TbPd5Al2 (I4/mmm), (114) surface, slab: large
functional: DFT (r2SCAN)
adsorption energy of C by r2SCAN: 2.947 eV
adsorption energy of CH3 by r2SCAN: 0.47 eV
adsorption energy of C less that of CH3 by r2SCAN: 2.48 eV

CoNiSi (Pnma), (210) face
functional: DFT (r2SCAN)
adsorption energy of C by r2SCAN: 2.436 eV
adsorption energy of CH3 by r2SCAN: 0.56 eV
adsorption energy of C less that of CH3 by r2SCAN: 1.87 eV

Mn2Pd6Cu (P42/mnm), (301) face
functional: DFT (r2SCAN)
adsorption energy of C by r2SCAN: 2.978 eV
adsorption energy of CH3 by r2SCAN: 0.71 eV
adsorption energy of C less that of CH3 by r2SCAN: 2.27 eV

NbMo (Fd-3m), (100) face, slab: large
functional: DFT (r2SCAN)
adsorption energy of C by r2SCAN: -0.40 eV
adsorption energy of O by r2SCAN: -2.08 eV
adsorption energy of C less that of O by r2SCAN: 1.678 eV

Y2Pd4Ga3 (Cmce), (101) face
functional: DFT (r2SCAN)
adsorption energy of C by r2SCAN: 2.725 eV
adsorption energy of CH3 by r2SCAN: 0.24 eV
adsorption energy of C less that of CH3 by r2SCAN: 2.48 eV